DFT results

ωB97M-V//ωB97X-D3(BJ) gives loss of I⁺ from gas-phase CFI2⁺ leaving neutral CFI (remark: not checked against measurements) a D(0 K) of 4.00 eV.

ωB97M-V//ωB97X-D3(BJ) gives the gas-phase dissociation Si(allyl)Me3⁺ → Si(allyl)Me2 + CH3⁺ (remark: not checked against measurements) a D(0 K) of 5.40 eV.

ωB97M-V//ωB97X-D3(BJ) predicts that F loss from PF4⁺ to give PF3⁺ in the gas phase (remark: not checked against measurements) has a D(0 K) of 6.14 eV.

ωB97M-V//ωB97X-D3(BJ) gives the gas-phase dissociation Si(CH2SiMe3)(OMe)3⁺ (in loosely held pieces) → Si(OMe)3 + CH2SiMe3⁺ (rearranged) (remark: not checked against measurements) a D(0 K) of 2.40 eV.

ωB97M-V//ωB97X-D3(BJ) gives the gas-phase dissociation MoHCl4⁺ (rearranged) → MoHCl3 + Cl⁺ (remark: not checked against measurements) a D(0 K) of 7.10 eV.

ωB97M-V//ωB97X-D3(BJ) gives loss of O⁺ from gas-phase RhO3⁺ leaving neutral RhO2 (remark: not checked against measurements; unsure, as CCSD(T) disagrees; the double hybrid and the other functionals disagree; a ground state's spin is unsure; spin-contaminated) a D(0 K) of 5.28 eV.

ωB97M-V//ωB97X-D3(BJ) predicts that the gas-phase dissociation SiH(OH)⁺ → SiH + OH⁺ (remark: not checked against measurements) has a D(0 K) of 9.44 eV.

ωB97M-V//ωB97X-D3(BJ) predicts that the gas-phase dissociation NbO(OMe)2⁻ → Nb(OMe)2⁻ + O (remark: not checked against measurements) has a D(0 K) of 7.44 eV.

ωB97M-V//ωB97X-D3(BJ) predicts that the gas-phase dissociation WO2Me⁻ → WO2⁻ + CH3 (remark: not checked against measurements) has a D(0 K) of 3.23 eV.

ωB97M-V//ωB97X-D3(BJ) predicts that the gas-phase dissociation InCl(AsH3)⁺ → InCl + AsH3⁺ (remark: not checked against measurements) has a D(0 K) of 1.49 eV.

ωB97M-V//ωB97X-D3(BJ) gives the gas-phase dissociation P2H4⁺ → PH2⁺ + PH2 (parent molecule: diphosphane) (remark: not checked against measurements) a D(0 K) of 3.34 eV.

ωB97M-V//ωB97X-D3(BJ) predicts that the gas-phase dissociation InHMe2⁺ → InHMe⁺ + CH3 (remark: not checked against measurements) has a D(0 K) of 0.59 eV.